Mg2GeS4 [I-4] by r2SCAN -> net magnetic moment 0.0 μB/atom
Rh2TaGa [I4/mmm] by r2SCAN -> net magnetic moment 0.0 μB/atom
LaCuSi [No. 194] by r2SCAN -> net magnetic moment 0.0 μB/atom
SrAu2Ga2 [P4/nmm] by r2SCAN -> net magnetic moment 0.0 μB/atom
V2NH [R-3m] by PBEsol -> net magnetic moment 0.0 μB/atom
Sc5SbS4 [Immm] by r2SCAN -> net magnetic moment 0.0 μB/atom
Mg₂ZrO₄ [No. 91] by r2SCAN -> net magnetic moment 0.0 μB/atom
Mg₆Se₅S [No. 12] by r2SCAN -> net magnetic moment 0.0 μB/atom